K₂Nd₂PaSe₆ (C2/m) by r2SCAN+rVV10 => number of 3p electrons per potassium atom in filled states 6.0, barycentre of the filled part of the K 3p band referenced to the valence band edge E_v -14.59 eV, number of 5d electrons per neodymium atom in filled states 1.8, number of 6d electrons per protactinium atom in filled states 2.4, number of 5f electrons per protactinium atom in filled states 1.8, barycentre of the filled part of the Pa 5f band referenced to the valence band edge E_v -1.05 eV
SrCe₃Ti₄O₁₂ (Pm) by r2SCAN+U => number of 2p electrons per oxygen atom in filled states 4.9, barycentre of the filled part of the O 2p band referenced to the valence band edge E_v -5.30 eV
Sc₅Ru (C2/m) by DFT-r2SCAN => number of 3d electrons per scandium atom in filled states 1.8, Sc 3d-band center vs. E_F (occupied states) -1.18 eV, number of 4d electrons per ruthenium atom in filled states 7.5, Ru 4d-band center vs. E_F (occupied states) -2.22 eV
Y₆Se₅S (C2/m) by DFT-r2SCAN => number of 4d electrons per yttrium atom in filled states 2.2, number of 4p electrons per selenium atom in filled states 4.6, Se 4p-band center vs. E_F (occupied states) -5.07 eV, number of 3p electrons per sulfur atom in filled states 4.4, S 3p-band center vs. E_F (occupied states) -5.84 eV
TiTa₂Se₆ (C2/m) by r2SCAN+rVV10 => number of 3d electrons per titanium atom in filled states 2.8, Ti 3d-band center vs. E_F (occupied states) -2.96 eV, number of 5d electrons per tantalum atom in filled states 3.8, number of 4p electrons per selenium atom in filled states 4.4, Se 4p-band center vs. E_F (occupied states) -3.57 eV
RhVO₄ (Pnc2) by DFT-r2SCAN => number of 4d electrons per rhodium atom in filled states 7.2, barycentre of the filled part of the Rh 4d band referenced to the valence band edge E_v -3.13 eV, number of 3d electrons per vanadium atom in filled states 2.9, barycentre of the filled part of the V 3d band referenced to the valence band edge E_v -5.00 eV, number of 2p electrons per oxygen atom in filled states 4.8, barycentre of the filled part of the O 2p band referenced to the valence band edge E_v -4.88 eV
C₂₂H₃₀CdCl₂N₁₀O₆S₂ (P-1) by r2SCAN+rVV10 => number of 2p electrons per nitrogen atom in filled states 3.1, barycentre of the filled part of the N 2p band referenced to the valence band edge E_v -5.71 eV, number of 1s electrons per hydrogen atom in filled states 0.6, barycentre of the filled part of the H 1s band referenced to the valence band edge E_v -5.97 eV, number of 3p electrons per sulfur atom in filled states 4.5, barycentre of the filled part of the S 3p band referenced to the valence band edge E_v -1.68 eV
Ca₂Mg₃Au₂ (C2/m) by DFT-r2SCAN => number of 5d electrons per gold atom in filled states 9.8, Au 5d-band center vs. E_F (occupied states) -5.00 eV